Computed values

DFT (r2SCAN) run on CoOsY [Imma] finished: NN Os–Os separation = 2.57 Å, NN Co–Os separation = 2.61 Å, NN Y–Os separation = 3.01 Å
DFT (r2SCAN) run on Ag2Ca2IrO6 [C2/m] finished: NN Ir–O separation = 1.89 Å, NN Ag–O separation = 2.07 Å, NN Ca–O separation = 2.32 Å
DFT (r2SCAN) run on Cu4Pd7Zn [P-3m1] finished: NN Cu–Cu separation = 2.48 Å, NN Pd–Zn separation = 2.49 Å, NN Pd–Cu separation = 2.54 Å
r2SCAN+rVV10 run on Rb2Se3Th [C2/m] finished: NN Th–Se separation = 2.94 Å, NN Rb–Se separation = 3.27 Å
DFT (r2SCAN) run on Ca3PtZn [P2_1/c] finished: NN Pt–Zn separation = 2.54 Å, NN Ca–Pt separation = 2.88 Å
DFT (r2SCAN) run on EuINiO6 [P312] finished: NN I–O separation = 1.89 Å, NN Ni–O separation = 2.02 Å, NN Eu–O separation = 2.38 Å
DFT (r2SCAN) run on In3Pt2Sr [Cmcm] finished: NN Pt–In separation = 2.72 Å, NN Sr–Pt separation = 3.38 Å
DFT (r2SCAN) run on Ba2In2Si3O10S [Pca21] finished: NN Si–O separation = 1.60 Å, NN In–O separation = 2.08 Å, NN In–S separation = 2.45 Å, NN Ba–O separation = 2.66 Å
DFT (r2SCAN) run on Ba4LiO12Pu3 [C2/m] finished: NN Pu–O separation = 2.01 Å, NN Li–O separation = 2.34 Å, NN Ba–O separation = 2.70 Å
DFT (r2SCAN) run on CsLaP4O12 [P21] finished: NN P–O separation = 1.48 Å, NN La–O separation = 2.43 Å, NN Cs–O separation = 3.05 Å
DFT (r2SCAN) run on K2O7PuTa2 [I4/mmm] finished: NN Ta–O separation = 1.85 Å, NN Pu–O separation = 2.70 Å, NN K–O separation = 2.72 Å
r2SCAN+rVV10 run on PaRb3S6Sn2 [C2/m] finished: NN Pa–S separation = 2.67 Å, NN Sn–S separation = 2.90 Å, NN Rb–S separation = 3.27 Å
r2SCAN+U run on Li4Fe5Sb3O16 [Cm] finished: NN Li–O separation = 1.75 Å, NN Fe–O separation = 1.89 Å, NN Sb–O separation = 1.95 Å
DFT (r2SCAN) run on BaO6PbTe [P312] finished: NN Te–O separation = 1.94 Å, NN Pb–O separation = 2.18 Å, NN Ba–O separation = 2.72 Å
DFT (r2SCAN) run on LiMg6ScO8 [P4/mmm] finished: NN Mg–O separation = 2.06 Å, NN Li–O separation = 2.10 Å, NN Sc–O separation = 2.10 Å
DFT (r2SCAN) run on CFe2GaY [Cmcm] finished: NN Fe–C separation = 1.83 Å, NN Fe–Ga separation = 2.44 Å, NN Y–C separation = 2.61 Å